DFT results

crystal, space group, measured, method, remark, formation energy from the elements [eV/atom]
Zr₄SnPN₂, No. 187, -, r²SCAN+rVV10, -, -1.50
wurtzite BP, P63mc, "BP (cubic, F-43m): formation enthalpy = -27.6 kcal/mol (298 K)", DFT-r2SCAN, -, -0.48
ScSbTe, No. 139, -, DFT-r2SCAN, -, -0.96
K₄Au₄Se₇S, No. 44, -, MACE-MPA-0 (machine-learned potential), -, -0.60
Ba₂CaCdTi₂Se₈, No. 6, -, DFT (LDA), doubtful: it includes the strain energy of another functional's geometry, -1.35
HfNb5C4, C2/m, -, SevenNet-0 (machine-learned potential), -, -0.61
PdSnF₆, No. 163, -, SevenNet-0 (machine-learned potential), -, -1.91
Mg₂Cu₂HfSiO₈, No. 12, -, SOGGA, doubtful: it includes the strain energy of another functional's geometry, -2.14
Au₃Ag₂In₂, No. 2, -, MS-B86bl, doubtful: it includes the strain energy of another functional's geometry, -0.13
Mg₂Rh₆C, No. 225, -, PET-OMat-S (machine-learned potential), -, -0.29
Y3ScRh4Te4, P-43m, -, DFT-HSE06, -, -1.41
In2BiTe, Cmcm, -, PET-OMat-S (machine-learned potential), -, -0.12